First-principles data

formula	symmetry	case	functional	formation energy [eV]
Ba2TiSnO6	Amm2	neutral barium interstitial (Ba_i), 30-atom supercell, referenced to the pure elements	r²SCAN	9.76